DFT results

* ordered GeSe1.5S0.5 [P1]: r²SCAN (remark: doubtful: it includes the strain energy of another functional's geometry) energy of mixing from GeSe2 and GeS2 in the Fdd2 structure 1.841 meV/atom